Computed values

- N on O's site in amorphous In-Zn oxide (In:Zn = 1:2), at an O site originally bonded to Zn at 1.88 Å, Zn at 1.92 Å, Zn at 1.94 Å, Zn at 2.12 Å: HISS (remark: a learned potential made the glass; not checked against measurements, and a related check on crystals missed; one site in one model) transition level (+1/-1) below E<sub>c</sub> 0.86 eV, transition level (+1/-1) above E<sub>v</sub> 2.03 eV
- amorphous In-Ga oxide (In:Ga = 1:5), O atom (neighbours Ga at 1.82 Å (which has 4 O), Ga at 1.87 Å (3 O), Ga at 2.03 Å (5 O); 3.07 Å from the defect) at an O vacancy (charge +1; the missing O was bonded to 3 Ga; nearest metals Ga at 1.7 Å, Ga at 1.9 Å, Ga at 2.3 Å, In at 3.5 Å and Ga at 3.7 Å): HSE06 on r2SCAN geometries (remark: a learned potential made the glass; this form is never the stable one in HSE06) integrated s spin density within the atom's PAW sphere 0.003 electrons, on-site p spin magnetisation within the PAW radius 0.063 electrons
- gaseous MoCp2(OH), name: bis(cyclopentadienyl)(hydroxo)molybdenum: binary-encounter-Bethe (BEB) theory on Hartree-Fock orbitals with an ωB97M-V threshold (remark: not checked against measurements; Hartree-Fock's electronic state may differ from DFT's) total electron-impact ionization cross section at the peak 28.7 Å², electron kinetic energy at the ionisation cross-section peak (E<sub>peak</sub>) 75 eV
- aqueous-phase oxidation of GeH<sub>2</sub>(OH)-SGeH<sub>3</sub> (a model cluster for GeS<sub>2</sub>) with H<sub>2</sub>O<sub>2</sub> at the Ge-S bond, extra explicit H2O: 3, etchant: 1 mol/L, reaction type: multistep oxidation: ωB97M-V/SMD//B3LYP-D4 (remark: this method missed its lab check; leaves out a competing branch in which the oxidant splits; B3LYP-D4 and ωB97M-V disagree, so the saddle may be misplaced; probably too high, as this functional overestimates saddles with a long O-O bond) electronic part (gas phase) of the Gibbs activation barrier at 25 °C 50.4 kJ mol⁻¹, solvation contribution to the Gibbs free energy of activation (implicit solvent, 25 °C) 62.1 kJ mol⁻¹, ΔZPE‡ at 25 °C -2.1 kJ mol⁻¹, thermal enthalpy term in the activation free energy at 25 °C -0.5 kJ mol⁻¹, entropic contribution (−TΔS‡) to the Gibbs free energy of activation at 25 °C 55.2 kJ mol⁻¹
- gas-phase dissociative electron attachment e⁻ + BH(OMe)2 → BH(OMe) + OCH3⁻: ωB97M-V//ωB97X-D3(BJ) (remark: not checked against measurements) thermochemical threshold E<sub>th</sub>(0 K) 4.36 eV
- ruthenium on Al sites in the RuAl(110) / Ti-terminated TiN(111) coincidence interface, lowest-energy site, 1 antisite per 1.64 nm², 13:21 surface-cell coincidence, twist 11.3°, TiN strain 1.7% and -1.2%: r2SCAN (remark: an idealized interface, with no sites tried inside the TiN) shortest Ru-Ti bond length at the antisite atom 2.42 Å, shortest Ru-Ru bond length at the antisite atom 2.55 Å, shortest Ru-Al bond length at the antisite atom 2.88 Å, Ru antisite Bader charge -0.47 e, m_Ru,antisite (Hirshfeld) 0.49 μ_B, atomic volume of the Ru antisite from Voronoi tessellation 14.3 Å³
- dissociation of adsorbed CH<sub>3</sub>CHCHC into adsorbed CH<sub>2</sub>CHCHC and H on the Al/Sc-terminated Al<sub>3</sub>Sc(111) surface: rev-vdW-DF2 (remark: not checked against measurements) reaction energy with each species adsorbed separately -0.15 eV
- one Sb atom adsorbed on free-standing monolayer graphene with a pentagon-heptagon grain boundary of tilt angle 21.8°, at the energy maximum along the penetration reaction coordinate: r2SCAN+rVV10 vertical distance from the sheet midplane 0.06 Å, Bader charge of Sb 1.67 e, Hirshfeld atomic spin moment, Sb 0.38 μ_B, total spin moment M<sub>tot</sub> 0.99 μ_B, minimum Sb–C distance 1.99 Å, deformation energy, E<sub>def</sub>, of the 2D sheet 12.45 eV
- hydroxylated hexagonal La2O3(0001), with 10.0 OH per nm², reaction O-H* + Hf(NMe2)4 → O-Hf(NMe2)3* + HNMe2 (first ligand exchange), 1.20 nm² cell: rev-vdW-DF2//r2SCAN+rVV10 (remark: r2SCAN+rVV10 missed its lab check on barriers) E<sub>a</sub> from the adsorbed state 0.13 eV, transition state energy with respect to the isolated reactants -1.32 eV, reverse activation barrier measured from the adsorbed final state 0.38 eV, overall activation energy, largest rise from any state to a later one, with desorption included 0.47 eV
- Al<sub>2</sub>O<sub>3</sub>, recoil event initiated on the oxygen sublattice, corundum lattice, 190-atom box at 0 K, 56.3 eV transferred to an atom with 4 bonds to Al, knock-on direction roughly 3° from [10-10], 39° from heading straight at a bonded atom, O atom 2.9 Å ahead lying 0.2 Å off the initial line of flight, single simulation: r2SCAN molecular dynamics time of maximum E<sub>pot</sub> 51.7 fs, recoil atom displacement at peak potential energy 4.32 Å, minimum Al–Al pair separation r<sub>min</sub> attained in the simulation box 2.32 Å, d<sub>min</sub>(Al–O) reached in the cell 1.29 Å, minimum O–O pair separation r<sub>min</sub> attained in the simulation box 1.02 Å
- orthorhombic TiSi (space group Pnma), Al substituting for Si: r2SCAN + defect scattering theory (remark: not checked against measurements; only the initial slope, as a whole at.% may add far less) direction-averaged residual resistivity per atomic percent in the dilute limit 5.38 μΩ cm per at.%, Δρ<sub>0</sub>,a/c in the dilute limit 5.69 μΩ cm per at.%, residual resistivity increase per at.% of defects along [010], dilute limit 5.41 μΩ cm per at.%, Δρ<sub>0</sub>,c per at.% in the dilute limit 5.05 μΩ cm per at.%
- bixbyite In<sub>2</sub>O<sub>3</sub> (space group Ia-3), Cu substituting for In, charge 0, spin 1, on the In site with 6 O at a mean 2.18 Å, about S6 symmetry, nucleus: Cu with 6 O at 2.05 to 2.06 Å, part of the defect and with the most spin: HSE06 Voronoi atomic spin population ρ 1.028 electrons, PAW-sphere s spin population of the atom -0.008 electrons, spin-up minus spin-down p occupation in the atom's PAW sphere -0.012 electrons, d contribution to the site's PAW-sphere spin magnetisation 1.065 electrons
- reaction Ru(chd)* + O* → Ru(cyclo[CH2CHCHCHCHCH])* + OH* on Ru(10-15), chd: 1,3-cyclohexadiene: rev-vdW-DF2 (remark: the barrier may be far too high, as the path may not begin at the reactant's lowest pose) d<sub>TS</sub>(C-H), breaking bond 1.50 Å, transition-state H–O distance for the bond being formed 1.25 Å, magnitude of the imaginary vibrational wavenumber at the saddle point, slab kept rigid 1370 cm-1, q<sub>Bader</sub>(ads) at the TS -0.86 e, ZPE correction to the forward barrier -0.14 eV
- polar orthorhombic (Pca21) ZrO2 with Sn on 6.25% of the cation sites and uncompensated vacancies on 1.56% of the O sites, stress-free, one quasi-random Zr30Sn2O63 cell, uniform polarization reversal through the tetragonal structure: PBEsol (remark: not checked against measurements) ferroelectric switching barrier 38.4 meV per formula unit, energy difference between the reversed and initial states at fixed dopant positions 26.5 meV per formula unit, spontaneous polarisation along c, taken as half the switched charge 48.4 μC/cm2
- vacancy of Se beside a vacancy of Se across the layer in free-standing monolayer GeSe (puckered): r2SCAN+rVV10 + SOC (remark: the same atoms are lower as another defect; such values missed their lab check) donor level (+1/0) above E<sub>v</sub> -0.03 eV, donor level (+1/0) below E<sub>c</sub> 1.59 eV, charge-state transition energy E(+1/0) on the absolute vacuum scale -5.00 eV, acceptor level (0/-1) above E<sub>v</sub> 1.26 eV, acceptor level (0/-1) below E<sub>c</sub> 0.30 eV, charge-state transition energy E(0/-1) on the absolute vacuum scale -3.70 eV
- a Ga dangling bond (backed by three N) near the interface of SiO2 on GaN(1-100), 0.7 Å into the GaN from interface 1, total charge 0, reaction: Ga• + H2 → Ga-H + H: r2SCAN (remark: one path at one site in one model; a doubtful saddle; no saddle lies above both ends; not checked against measurements) E<sub>a</sub>,fwd 0.94 eV
- Mo(110) with 0.9×10¹⁴ cm⁻² Cl adsorbed on the terrace, etch step *MoCl2 + *Cl → MoCl3(g) (the Mo is an adatom, and takes Cl from the terrace), 1.12 nm² supercell: r2SCAN+rVV10 (remark: not checked against measurements; other bonds change too) ΔE‡ 1.08 eV, reverse reaction barrier with the products still adsorbed 0.43 eV
- extra ruthenium atom in fluorosilicate glass (SiOF) with F content of 7%, q = -1, midgap Fermi level, mean over the most stable site in each supercell: r2SCAN (remark: not checked against measurements; the glass is a bond-switching model) solution energy referenced to bulk Ru 6.53 eV, solution energy (atomic Ru reference) 0.26 eV
- tetragonal (P42/nmc) Hf0.5Zr0.5O2 with Gd on 12.5% of the cation sites and compensating vacancies on 3.12% of the O sites, clamped to the polar phase's (111) plane at 0% biaxial strain, in its own lowest orientation, one quasi-random Hf14Zr14Gd4O62 cell: r2SCAN+rVV10 (remark: this method missed its lab check; the tetragonal cell is distorted, and is tetragonal only on average; nearer to cubic than to tetragonal) mean static dielectric constant at fixed strain 30.8, static ε^S<sub>33</sub> in the film frame, fourfold axis at ~55° to the film normal 27.0, minimum principal value of the static relative permittivity tensor at fixed strain 26.1, intermediate principal component of the static permittivity tensor (clamped) 30.6, largest principal static dielectric constant at fixed strain 35.6
- RuO<sub>4</sub> adsorbed on the C<sub>2</sub>H<sub>5</sub>-precovered Al-terminated RuAl(100) surface (4.7 C<sub>2</sub>H<sub>5</sub>/nm²), supercell area of 1.07 nm²: optB88-vdW//rev-vdW-DF2 (remark: the same calculation in rev-vdW-DF2 missed its lab check on clean surfaces; the layer rearranges into a higher form than its reference, and a lower one may exist; the surface itself rearranges) change in E<sub>ads</sub> with respect to the pristine surface (positive = less strongly bound) 1.86 eV
- Zn-doped polar orthorhombic Hf<sub>0.5</sub>Zr<sub>0.5</sub>O<sub>2</sub> (Pca2₁) with Zn on 3.12% of cation sites and charge-compensating vacancies on 1.56% of O sites, (111) film with ε<sub>xx</sub> = ε<sub>yy</sub> = 0% in the film plane, one quasirandom Zr<sub>16</sub>Hf<sub>15</sub>ZnO<sub>63</sub> supercell, monodomain, index 1 for the long axis, index 3 for the polarization direction relative to fluorite: PBEsol (remark: not checked against measurements) out-of-plane d<sub>33</sub>,f of a substrate-clamped film -1.90 pm/V
- monoclinic Ga<sub>2</sub>O<sub>3</sub>, Ca substituting for Ga, at the 4i position with 6 O nearest neighbours at 2.00 Å on average: HSE06 (remark: a lower state may be missing; the carriers may be the host's own; a charge may not be stable; a further charge may be stable; not checked against measurements) most positive stable charge state 1 e
- cubic ZnTe (space group F-43m), 30° partial dislocation of Shockley type, Burgers vector 1/6⟨112⟩, line along ⟨110⟩, glide plane (111), core structure: glide set, unreconstructed, dipole array with cores 20 Å apart: r2SCAN (remark: not checked against measurements) d<sub>min</sub>(Zn-Te) at the Zn core 2.56 Å, d<sub>max</sub>(Zn–Te) at the Zn core 2.72 Å
- wurtzite GaN with Gd on 8.33% of the cation sites, (0001) film at +2% biaxial strain, one quasi-random Ga44Gd4N48 cell, single domain: r2SCAN+rVV10 (remark: not checked against measurements) piezoelectric constant e<sub>33</sub> 1.34 C/m2, piezoelectric constant e<sub>31</sub> -0.32 C/m2, piezoelectric constant e<sub>15</sub> -0.20 C/m2, thin-film piezoelectric stress constant e31,f (clamped) -0.75 C/m2
- bcc Mo(110)/melt-quenched MoO<sub>2</sub>/bcc Mo(110) junction with a MoO<sub>2</sub> thickness of about 14 Å, minimum-energy sample out of 3 small ones, bottom layer first, close-packed directions ∥: LDA + Landauer transport (remark: the same calculation in r2SCAN missed its lab check on sharp joins of pure metals; a learned potential made the glass; its magnetic state is unsure) specific resistance 12.2 fΩ m², R̄ 93.6 %, Landauer conductance per unit cross-sectional area 0.07692 ×10¹⁵ S/m²
- 3C-SiC (space group F-43m), Cu on Si's site, neutral, 3 unpaired electrons: r2SCAN separation between the copper atom and each of its 4 nearest carbon atoms 2.01 Å, force constant k of the Cu–C stretch (4 nearest C atoms) 4.2 eV/Å²
- polycrystalline RhAl (CsCl prototype) BEOL interconnect line with a 2 nm non-conducting liner, depth-to-width ratio 2, at 295 K, specularity p = 0, grain length equal to conductor width: LAK + a Boltzmann-Landauer line model (remark: not checked against measurements; some of the line model's inputs missed their lab checks; the grain boundaries' resistance may not be converged) line resistance per unit length at 10 nm trench width 9280 Ω/μm, line resistance per unit length at 15 nm trench width 1880 Ω/μm, line resistance per unit length at 20 nm trench width 686 Ω/μm, line resistance per unit length at 50 nm trench width 39.4 Ω/μm
- the intermediate in the aqueous cleavage of the Al-O bond of AlF2(H2O)-OAl(OH)2(H2O) (a cluster model of Al2O3) by HF, 3 further explicit waters, etchant at 1 mol/L, a path on which the metal first binds the new group; at this point: with the bond whole and a new group other than water on the metal: B3LYP-D4/C-PCM Al–O distance to the leaving group 1.783 Å
- bare β-Si<sub>3</sub>N<sub>4</sub> (0001) surface, C atom (bonded to 3 H and Al) of intact adsorbed AlMe2Cl, adsorbed at an areal density of 0.67/nm²: HSE06 ΔSCF on r2SCAN+rVV10 geometries (remark: its lab check passed, but had no case like this; the surface is metastable, as it has a lower form; at best metastable, as a reacted form is lower) C 1s core-electron binding energy (CEBE) from the adsorbate-free substrate's vacuum level on a scale anchored to one measured line 290.19 eV
- cubic RhSi (space group P2<sub>1</sub>3), free-standing wire, 1.15 nm across and running along [100],, 38 atoms/cell, cell formula Rh<sub>19</sub>Si<sub>19</sub>: PBEsol on rescaled r2SCAN geometries DOS at E<sub>F</sub> 0.465 states/(eV atom)
- free pair of neutral nitrogen and rhodium atoms, lowest-energy state found, separate α and β spatial orbitals: scalar-relativistic PBE0 (remark: unlike r2SCAN's) excess of α over β electrons at an interatomic distance of 0.6 Å 0.00
- (101) face of alpha-cristobalite SiO<sub>2</sub> carrying 4.9 hydroxyls per square nanometre as single silanols, Al atom (bonded to 3 O, and to O of the surface) of intact adsorbed Al(OiPr)3, adsorbed at an areal density of 0.61/nm²: r2SCAN on r2SCAN+rVV10 geometries ground-state q<sub>Bader</sub>(Al) 2.48 e, Bader atomic charge q(Al) in the core-hole final state, hole charge counted 2.94 e, core-hole-induced increase in the adsorbate's Bader electron count (overestimates CT) 0.14